Calculations on α-BaP$_2$Zn$_2$ with r²SCAN+rVV10 yield a theoretical band gap of 0.54 eV. With r2SCAN, we obtain for interstitial C in Ti4TaC4 (space group I4/m) a C–host binding energy for a single guest atom of 2.40 eV, a lattice volume expansion due to a single carbon interstitial of 1.2 Å³ and a C-induced change in net cell magnetic moment (one atom added) of 0.00 μ_B. With r2SCAN, we obtain for OsPt$_{15}$Se$_{16}$ (space group Fmm2) a shear modulus of elasticity of 24 GPa and a Young's modulus of 67 GPa. Calculations on quaternary Heusler MnFeCoGa (space group F-43m) with r2SCAN yield a theoretical band gap of 0.00 eV. Calculations on a (104)-oriented Ba$_3$In$_4$La surface (space group P4/mmm) with r2SCAN yield a surface energy per unit area of 0.56 J/m^2. With the study of adsorption in HSE06+D4 (starting from r²SCAN's structures), we obtain for the (110) surface of ThCu4Ag (space group F-43m) an energy of adsorption of sulfur from D4-corrected HSE06 of -2.562 eV. With r²SCAN+rVV10, against HSE06's band edges, we obtain for interstitial Cu ($\mathrm{Cu_{i}}$) in Cs$_2$In$_2$Sb$_3$ (space group P2$_1$/c) a donor ionization energy of 0.75 eV, an acceptor level above the VBM of 0.72 eV and a depth of the defect's deepest level from the nearer band edge of 0.72 eV. With r²SCAN+rVV10, we obtain for AlO$_6$Sc$_3$ (space group R-3) an elongation of the Wulff shape of 1, a flatness of the equilibrium crystal shape of 1.01, an area-averaged γ of the equilibrium crystal shape (ECS) of 1.767 J/m^2, an energy of formation for a particle 5 nanometres in size of -3.625 eV/atom and a particle sphericity from the Wulff construction of 0.94. With r2SCAN, we obtain for a (021)-oriented Al$_3$OY$_6$ surface (space group Cmc2$_1$) a surface energy per unit area of 1.12 J/m^2. With r2SCAN, we obtain for Au$_5$In (space group R32) a shear modulus of elasticity of 18 GPa and a Young's modulus of 53 GPa. Calculations on a (331)-oriented Heusler AlCo$_2$Nb surface with r2SCAN yield a work function Φ of 4.40 eV. With r2SCAN, we obtain for Cr$_2$MgSe$_4$ (space group Fd-3m) a largest atomic magnetic moment of 2.94 μ_B, a volume magnetization μ$_{0M}$ of 0.46 T and a min(E$_{non}$-FM) − E$_{FM}$ of 14 meV per magnetic atom. With r2SCAN, we obtain for rhombohedral LaCrO3 a theoretical density of 6.78 g/cm3, an E$_{hull}$ (compound itself excluded from the hull) of -126 meV/atom and an E$_{coh}$ per atom of 6.37 eV/atom. In experiments on LaCrO3 (Pnma), the density is 6.65 g/cm³ (theoretical full density). Calculations on Fe incorporated on the As sublattice ($\mathrm{Fe_{As}}$) in As$_2$SeTe$_2$ (space group R-3m) with r²SCAN+rVV10, against HSE06's band edges (remark: relaxed again to a volume 8% larger than its try's) yield an acceptor level above the VBM of 0.46 eV and a depth of the defect's deepest level from the nearer band edge of 0.36 eV. Calculations on chalcopyrite As$_2$BeGe (temperature: 300, carriers: electrons, doping: 19) with r2SCAN yield an electron drift mobility along the second-best axis at T = 300 K from AMSET of 765 cm²/Vs, a polar optical phonon (POP) fraction of intrinsic electron scattering at 300 K of 94 %, a Fröhlich scattering rate for electrons in the pristine material at 300 K of 6.7 per ps, an AMSET carrier mobility at an n-type doping level of 10¹⁹ cm⁻³ and T = 300 K of 245 cm²/Vs, an electrical conductivity at an electron concentration of 10¹⁹ cm⁻³ and 300 K (AMSET) of 392 S/cm and a peak n-type thermoelectric power factor S²σ at 300 K along the most favorable axis, from AMSET of 35.3 μW/(cm K²). Calculations on AuGdTe$_2$ (space group P-42$_1$m) with r²SCAN+rVV10 yield a volume per atom of 28.7 Å³/atom. Calculations on CFeTh (space group P4$_2$/mmc) with r2SCAN yield a magnetic moment of 0.00 μB/atom. Calculations on Ga$_3$Mn$_2$ (space group I4/mmm) with r2SCAN yield a theoretical density of 7.29 g/cm3, an E$_{hull}$ (compound itself excluded from the hull) of 89 meV/atom, an E$_{coh}$ per atom of 3.11 eV/atom and a density of states at the Fermi level of 0.29 per eV per atom. Calculations on SmPtGa$_3$ (space group I$\bar{4}$m2) with r2SCAN yield a theoretical density of 9.94 g/cm3, an E$_{hull}$ (compound itself excluded from the hull) of 73 meV/atom and a density of states at the Fermi level of 0.38 per eV per atom. Calculations on the (100) surface of HfBe8Sn7As16 (space group I-4) with r2SCAN yield a surface energy per unit area of 0.84 J/m^2. With r²SCAN, against HSE06's band edges, we obtain for S vacancy in AgPtSbS2 (space group Cmc21) an acceptor level above the VBM of 0.59 eV and a depth of the defect's deepest level from the nearer band edge of 0.13 eV. With r²SCAN+rVV10, we obtain for spinel MnO$_4$Rh$_2$ a B$_0$ of 196 GPa. Calculations on a (021)-oriented Ge$_3$Y surface (space group Cmcm) with r2SCAN yield a surface energy per unit area of 0.86 J/m^2. Calculations on a (103)-oriented Co$_2$Ge$_2$Nd surface (space group I4/mmm) with r2SCAN yield a surface energy per unit area of 1.24 J/m^2. With r²SCAN+rVV10, we obtain for Y3InN2 (space group P63/mmc) a theoretical density of 6.04 g/cm3, an E$_{hull}$ (compound itself excluded from the hull) of 52 meV/atom, an E$_{coh}$ per atom of 5.73 eV/atom and a density of states at the Fermi level of 0.32 per eV per atom. Calculations on C$_2$Th (space group I4/mmm) with r²SCAN+rVV10 yield a magnetic moment of 0.00 μB/atom. With HSE06, we obtain for Cu$_2$MgSSe$_3$Si (space group Cm) a ΔE$_f$ of -0.73 eV/atom. With r²SCAN+rVV10, we obtain for GeTe (space group Cmc21) a magnetic moment of 0.00 μB/atom. With r²SCAN+rVV10, we obtain for a (001)-oriented C$_3$Sc$_2$V$_2$ surface (space group C2/m) a work function Φ of 4.04 eV. With r2SCAN, we obtain for Mg4TeSe3 (space group R3m) a B$_0$ of 46 GPa. Calculations on interstitial H ($\mathrm{H_{i}}$) in GeIn$_4$S$_4$ (space group Pa-3) with a hydrogen-like model (on r²SCAN's band mass) (remark: a hydrogen-like estimate) yield a HSE06 donor charge transition level below the conduction band minimum of 0.02 eV and a HSE06 trap depth of the deepest defect level, relative to the nearest band edge of 0.02 eV. With r2SCAN, we obtain for Hf$_7$O$_{16}$Ta (space group P1) a volume per atom of 11.1 Å³/atom.